{"formula": "Li3VO4", "sg": "P2/c", "xc": "HSE06", "mean distance from V to its 4 nearest neighbours [Å]": 1.780}
{"formula": "Nb3V3C4", "sg": "Amm2", "xc": "r2SCAN", "mean distance from V to its 4 nearest neighbours [Å]": 2.295}
{"formula": "VZrO4F", "sg": "C2/m, No. 12", "xc": "HSE06", "mean distance from V to its 4 nearest neighbours [Å]": 1.695}